{"formula": "SrMg₂N₂", "sg": "P4mm, #99", "xc": "PBEsol", "remark": "doubtful", "orientationally averaged effective hole mass (harmonic average) [m_e]": 1.152}
{"formula": "ordered In₀.₅GaAl₀.₅O₃", "sg": "Cm, #8", "case": "applied [001]–[010] shear of +2.25%", "xc": "PBE", "remark": "doubtful", "orientationally averaged effective hole mass (harmonic average) [m_e]": 3.247}